Simulation summary

Calculations on the gas-phase ion-pair formation e⁻ + Zr(MeCp)2Me(OMe) → Zr(MeCp)2(OMe)⁺ + CH3⁻ + e⁻ with ωB97M-V//ωB97X-D3(BJ) (remark: not checked against measurements) yield a thermochemical threshold energy at 0 K of 7.91 eV.
Calculations on the reaction Ru(C2H5)Cp(CO)2* → Ru(C2H5)Cp(CO)* + CO* on Ru(10-15) with harmonic transition-state theory on r²SCAN+rVV10//rev-vdW-DF2 (remark: the same calculation in rev-vdW-DF2 missed its lab check on barriers) yield a log10 of the forward rate constant in s⁻¹ (200 °C) of 9.4, a log10 of the forward rate constant in s⁻¹ (300 °C) of 10.0, a log10 of the forward rate constant in s⁻¹ (400 °C) of 10.4, a log10 of the backward rate constant in s⁻¹ (300 °C, per site at unit coverages) of -7.7 and a log10 of the reaction probability per collision from the gas (300 °C) of 0.0.
Calculations on a free-standing (010) film of 6 cation layers cut from monoclinic (P21/c) HfO2 (with 1 × (O replaced by 2 F) on each face per 26 Å² cell) with one-shot HSE06 on r²SCAN+rVV10 orbitals and geometries (remark: not checked against measurements; the k-mesh can miss a band edge) yield an electron affinity (from the bulk band edge, mean of both faces) of 3.30 eV.
With r²SCAN, we obtain for a Zn atom (bonded to 3 O at 1.81 to 2.04 Å) in amorphous InGaZnO4 of low density (5.53 g/cm³) (defect-free, quenched sample 3) (remark: such values missed their lab check; a learned potential made the glass) a quadrupole coupling C_Q of ⁶⁷Zn of 53.2 MHz and a field-gradient asymmetry η of 0.81.
Calculations on *CHNH → *HCN + *H on the Co/Si-terminated CoSi₂(110) facet with harmonic transition-state theory on rev-vdW-DF2 (remark: this method missed its lab check on barriers) yield a log10 of the forward rate constant in s⁻¹ (200 °C) of 1.3, a log10 of the forward rate constant in s⁻¹ (300 °C) of 3.4, a log10 of the forward rate constant in s⁻¹ (400 °C) of 4.9 and a log10 of the backward rate constant in s⁻¹ (300 °C, per site at unit coverages) of 7.2.
Calculations on Mo(C₂H₅)Br₃(ads) → Mo(C₂H₄)Br₃(ads) + H(ads) on the Mo(110) surface with RPBE//rev-vdW-DF2 yield an activation barrier from the adsorbed reactant of 0.83 eV.
With r²SCAN+rVV10, we obtain for the Wulff shape of monoclinic (P21/c) Hf0.5Zr0.5O2 (with water at a chemical potential of -1.5 eV from a free molecule's energy at 0 K, built from the faces (-101), (-111), (001), (010), (011), (100), (101), (110), (111)) (remark: not checked against measurements) an area share of the (-111) faces of 31 %, an area share of the (111) faces of 23 %, an area share of the (001) faces of 10 %, an area share of the (100) faces of 6 %, an area share of the (010) faces of 6 % and an area share of the (-101) faces of 3 %.
Calculations on the H-elimination step cyclo[CCCH₂CH₂CCCH₂CH]* → cyclo[CCCH₂CHCCCHCH₂]* + H* on an Ir(211) slab with RPBE//rev-vdW-DF2 (remark: not checked against measurements) yield a reaction energy (each species adsorbed separately) of -0.09 eV.
With HSE, we obtain for a carbon-on-oxygen substitution in beta-Ga₂O₃ (4i site, CN = 3 (Ga), d_avg = 1.87 Å, each μ equal to that of the pure element) (remark: not checked against measurements) a formation energy with Fermi level in mid gap of 6.70 eV, a most stable charge with Fermi level in mid gap of 0.00 e, a formation energy with Fermi level at valence band top (charge +4) of -1.24 eV, a formation energy with Fermi level at valence band top (charge +2) of 2.65 eV, a formation energy with Fermi level at valence band top (charge 0) of 6.70 eV and a formation energy with Fermi level at valence band top (charge -1) of 10.42 eV.
With HSE, we obtain for the vacancy next to the fluorine interstitial in diamond-cubic Ge in Fd3̄m, cubic (at the measured lattice, charge -2, spin 1/2, about C1 symmetry, nucleus: Ge with 3 Ge at 2.46 to 2.52 Å and 1 F at 2.60 Å, with the most spin) (remark: probably depends on the cell's size; sensitive to the k-mesh; the isotropic part lacks core polarization) an isotropic ⁷³Ge hyperfine coupling a of -234 MHz and an axial ⁷³Ge hyperfine coupling b (A∥ = a + 2b) of -9.61 MHz.
Calculations on an unsupported Ø 0.48 nm nanowire with [001] axial orientation, made of Mo₂N in I4₁/amd, tetragonal (modeled as a periodic Mo₈N₄ cell of 12 atoms) with r²SCAN (remark: not checked against measurements; magnetic here, unlike the bulk, perhaps spuriously) yield an excess energy over the bulk crystal (0 K) of 1.572 eV/atom and an excess energy per nominal surface area (0 K) of 2.53 J/m².
Calculations on perovskite SrTiO3 with 1 In for Ti and 1 interstitial H in 8 formula units (lowest arrangement found, stress-free, space group P1, pseudocubic axes a ≤ b ≤ c) with PBEsol on r²SCAN+rVV10 geometries (remark: not checked against measurements) yield a mean Born effective charge of Sr along a of 2.49 e, a mean Born effective charge of Sr along b of 2.53 e, a mean Born effective charge of Sr along c of 2.62 e, a mean Born effective charge of Ti along a of 6.63 e, a mean Born effective charge of Ti along b of 6.20 e and a mean Born effective charge of Ti along c of 5.93 e.
With r²SCAN+rVV10//rev-vdW-DF2, we obtain for the reaction Ni(iPr-amd)* → Ni* + iPr-amd* on Al/Ni-terminated NiAl(110) (iPr-amd: N,N'-diisopropylacetamidinate) (remark: the same calculation in rev-vdW-DF2 missed its lab check) an activation barrier from the adsorbed reactant of 0.99 eV.
Calculations on interstitial Na in 3C-SiC in F-43m (with the pure elements as reservoirs) with r²SCAN with HSE06 band edges (remark: a lower state may be missing; not checked against measurements) yield a formation energy with Fermi level in mid gap of 6.32 eV and a most stable charge with Fermi level in mid gap of 1 e.
Calculations on Nb₂CP in P6₃/mmc, hexagonal (cell and coordinates from the r²SCAN meta-GGA) with GGA-PBEsol yield a ballistic conductance per area (across the (0001) plane) of 0.645 ×10¹⁵ S/m², a ballistic conductance per area (across the (10-10) plane) of 0.595 ×10¹⁵ S/m², a ballistic conductance per area (across the (11-20) plane) of 0.589 ×10¹⁵ S/m² and a ballistic conductance per area (across the (10-11) plane) of 0.599 ×10¹⁵ S/m².
With LAK on r²SCAN geometries, we obtain for a Ga atom (bonded to 4 O; 2.62 Å from the defect) at interstitial H (charge +1; as a hydroxyl; nearest metals In at 2.5 Å, In at 2.6 Å, Ga at 2.6 Å, In at 2.6 Å and In at 2.7 Å) in amorphous oxide of In and Ga in the atomic ratio 2:1 (remark: such values missed their lab check; a learned potential made the glass) a quadrupole coupling C_Q of ⁷¹Ga of 37.4 MHz.
With r²SCAN with half a core hole, we obtain for an O atom (neighbours Ga at 1.85 Å (which has 4 O), Zn at 1.95 Å (4 O), In at 2.09 Å (4 O); 3.35 Å from the defect) at an O vacancy (charge 0; the missing O was bonded to 1 In, 2 Ga and 1 Zn; nearest metals Ga at 1.6 Å, In at 1.6 Å, Zn at 1.9 Å, Ga at 3.2 Å and Ga at 3.2 Å) in amorphous oxide with a metal composition of In:Ga:Zn = 1:2:1 (remark: such values missed their lab check; a learned potential made the glass; includes a lasting rearrangement of the glass) a shift of the onset of the O K-edge absorption (relative to the same atom without the defect) of -0.25 eV and a shift of the centroid of the O K-edge absorption (relative to the same atom without the defect) of 0.13 eV.
With r²SCAN-D4//ωB97X-D3(BJ), we obtain for the CuCl⁻ + PF₃ channel of dissociative attachment to CuCl(PF₃) in the gas phase (remark: not checked against measurements) a thermochemical threshold energy at 0 K of 0.42 eV.
Calculations on the reaction H2 → H* + H* (on the surface's metal atoms) on TiN (100), bare (1.16 nm² supercell, gas pressure 10 Pa) with transition-state theory on r²SCAN+rVV10 (remark: this method missed its lab check on barriers) yield a Arrhenius activation energy of the reaction from the adsorbed state (250 °C) of 1.06 eV, a log10 of the prefactor of the reaction from the adsorbed state in s⁻¹ (250 °C) of 12.2, a log10 of the rate constant of the reaction from the adsorbed state in s⁻¹ (250 °C) of 2.0, a log10 of the reverse rate constant in s⁻¹ (250 °C) of 7.2 and a log10 of the reaction probability per collision (250 °C) of -11.3.
With transition-state theory on CCSD(T)//PBE0-D3(BJ), we obtain for the gas-phase reaction GeMe3(OiPr) → GeHMe3 + Me2CO (remark: not checked against measurements) a log10 of the high-pressure rate constant in s⁻¹ (200 °C) of -15.7, a log10 of the high-pressure rate constant in s⁻¹ (300 °C) of -10.7 and a log10 of the high-pressure rate constant in s⁻¹ (400 °C) of -7.2.
Calculations on a Ga atom (bonded to 4 O; 2.88 Å from the defect) at interstitial H (charge -1; as H on metal; nearest metals Zn at 1.8 Å, In at 1.8 Å, In at 2.8 Å, Ga at 2.9 Å and In at 3.0 Å) in amorphous oxide with a metal composition of In:Ga:Zn = 4:1:1 with LAK on r²SCAN geometries (remark: such values missed their lab check; a learned potential made the glass; usually not the lowest form at this charge) yield a quadrupole coupling C_Q of ⁷¹Ga of 14.7 MHz.
With r²SCAN, we obtain for an O vacancy near the interface of amorphous HfO2 on amorphous InGa3Zn2O8 (5.0 Å into the amorphous InGa3Zn2O8 from interface 1, at a site bonded to 2 Ga + 1 Zn) (remark: one site in one model; a metastable level in HSE06; the glass itself may hold the carrier; the same calculation in HSE06 missed its lab check) a transition level above valence band of amorphous InGa3Zn2O8 (+1/0) of 1.58 eV.
With HSE06 on r²SCAN geometries, we obtain for an O atom (bonded to 3 Ga; 3.14 Å from the defect) at interstitial H (charge -1; as H on metal; nearest metals Ga at 1.5 Å, Ga at 2.5 Å, In at 2.5 Å, Ga at 3.0 Å and Ga at 3.2 Å) in amorphous In-Ga oxide (In:Ga = 1:5) (remark: such values missed their lab check; a learned potential made the glass; usually not the lowest form at this charge; includes a lasting rearrangement of the glass) a quadrupole coupling C_Q of ¹⁷O of 4.72 MHz.
Calculations on the etch step (*Si)(*SiH)2Si(OH) + H2O(g) → (*SiH)2Si(OH)2 + *SiH (H2O breaking the Si-Si back bond) on H-terminated Si(110) (one H per surface Si atom) (periodic slab with a lateral area of 1.25 nm²) with r²SCAN+rVV10 (remark: not checked against measurements) yield an adsorption energy before reaction (negative if bound) of -0.40 eV and a reaction energy (from the separated reactants to the product) of -0.53 eV.
Calculations on gaseous WMe (name: methyltungsten) with B2GP-PLYP-D3(BJ)//ωB97X-D3(BJ) (remark: not checked against measurements) yield a vertical ionization energy of 7.36 eV, an adiabatic ionization energy of 7.25 eV, a vertical electron affinity of 0.75 eV, an adiabatic electron affinity of 0.78 eV and an anion vertical detachment energy of 0.77 eV.
With r²SCAN+SOC + Boltzmann transport with a constant mean free path, we obtain for TiP-type HfP in P63/mmc (r2SCAN structure) (remark: the same calculation in r2SCAN missed its lab check) an apparent carrier density from the size of the mean Hall coefficient at 295 K of 0.445 ×10²² cm⁻³ and a Hall mobility at 295 K per nm of mean free path of 4.80 cm²/(V s).
With r²SCAN, we obtain for an O atom (bonded to 2 Ga and 1 Zn; 3.29 Å from the defect) at an O vacancy holding two H (charge +2; as one H on metal and a hydroxyl; the missing O was bonded to 2 In, 1 Ga and 1 Zn; nearest metals In at 2.1 Å, Zn at 2.2 Å, In at 2.2 Å, Ga at 2.4 Å and Ga at 3.7 Å) in amorphous oxide with a metal composition of In:Ga:Zn = 10:1:1 (remark: not checked against measurements; a learned potential made the glass; without the cell's charged background, about 0.2 eV higher per unit of positive charge; with the core hole its sign may differ) an initial-state O 1s binding-energy shift (relative to its element's mean in the defect-free film) of 0.57 eV and an initial-state O 1s binding-energy shift (relative to the same atom without the defect) of 0.15 eV.
With r²SCAN+rVV10, we obtain for a surface N atom (bonded to Si, and to Mo of the adsorbate; accepting an H bond from N; 0.1 Å below the adsorbate-free surface's top heavy atom) beside the adsorbed product of the step N-H* + MoF6 → N-MoF5* + HF on (0001) surface of β-Si₃N₄ with NH₂ and NH coverages of 6.0 and 6.0 nm⁻² (surface concentration Γ = 0.67 nm⁻²) (remark: the product may have lower forms) a bond length N-Si of 1.71 Å, a bond length N-Mo (to the adsorbate) of 1.77 Å and a hydrogen-bond length from H to its acceptor (accepted from N) of 1.80 Å.
With HSE, we obtain for Cl on As's site in zinc-blende GaAs in F-43m (charge +1, spin 1/2, about C3v symmetry, nucleus: As with 4 Ga at 2.44 to 2.46 Å, 2.46 Å from the atom with the most spin, mean of 3 alike) (remark: this charge is never the stable one) a quadrupole coupling eQVzz/h of ⁷⁵As of -10.9 MHz, a field-gradient asymmetry η of 0.04, a net spin on the atom (in its Voronoi cell) of 0.058 electrons, a net s spin on the atom (in its PAW sphere) of 0.006 electrons, a net p spin on the atom (in its PAW sphere) of 0.019 electrons and a net d spin on the atom (in its PAW sphere) of 0.003 electrons.
With scalar-relativistic r²SCAN, we obtain for an isolated Al⁰–Sb⁰ atom pair (lowest state identified, atoms colliding head-on, vs. initial relative kinetic energy) (remark: not checked against measurements; the basis may hold a barely bound electron too tightly) a distance of closest approach (at 3000 eV) of 0.3647 Å.
Calculations on GaN (P63mc) with O on 2.78% of the N sites (1.2×10²¹ cm⁻³) (periodic array of neutral dopants, at the undoped r2SCAN lattice, no spin-orbit coupling) with TASK on r²SCAN geometries (remark: not checked against measurements) yield a Fermi level above the conduction band edge of 1.287 eV.
Calculations on rutile-phase TiO₂ containing 2 La in place of Ti and 1 vacant O site per 8 formula units (most stable candidate in the search, (101) layer of P1 symmetry locked in plane to the SnO₂ lattice) with DFT-LDA (remark: not checked against measurements; the rutile cell is probably only metastable; the rutile cell is partly reconstructed; for one orientation of the dopants) yield a theoretical band gap of 2.77 eV.